Computed values

At the r2SCAN meta-GGA level, cubic Ni₁₀GaB₃ (Fm3̄m) shows a zz component of the Ga electric-field-gradient tensor in its principal axis system of 0.00 ×10²¹ V/m² and a zz component of the B electric-field-gradient tensor in its principal axis system of 0.03 ×10²¹ V/m².

According to r²SCAN+rVV10, rhombohedral BiAuSeS (R3m) has a zz component of the S electric-field-gradient tensor in its principal axis system of 3.99 ×10²¹ V/m², a S quadrupolar asymmetry parameter η_Q of 0.00, an absolute value of eQV_zz/h at the sulfur nucleus of 6.70 MHz and a max. NQR freq. (S) of 3.35 MHz.

At the r²SCAN+U+rVV10 level, monoclinic ordered VI₀.₅Br₁.₅ (C2/m) shows a zz component of the I electric-field-gradient tensor in its principal axis system of -0.69 ×10²¹ V/m², an I quadrupolar asymmetry parameter η_Q of 0.66, an absolute value of eQV_zz/h at the iodine nucleus of 11.5 MHz and a max. NQR freq. (I) of 3.23 MHz.

According to r2SCAN meta-GGA, Sr4Pd2Pt (R-3m) has a zz component of the Pd electric-field-gradient tensor in its principal axis system of -0.58 ×10²¹ V/m², a Pd quadrupolar asymmetry parameter η_Q of 0.00, an absolute value of eQV_zz/h at the palladium nucleus of 9.20 MHz and a max. NQR freq. (Pd) of 2.76 MHz.